Computed values

DD-PBE0 on HSE06 geometries predicts that interstitial copper paired with tin substituting for hafnium in m-hafnium(IV) oxide (charge 0, spin 1/2, about C1 symmetry, nucleus: Cu with 3 O at 1.97 to 2.03 Å, 1 Sn at 2.45 Å and 2 Hf at 2.75 Å, part of the defect, 2.45 Å from the atom with the most spin) (remark: transition-metal guests' couplings missed their lab check; this charge is never the stable one; the orbital term is left out, and may be large) has an anisotropic part (A∥ − A<sub>iso</sub>)/2 of the ⁶³Cu hyperfine interaction of 32.9 MHz.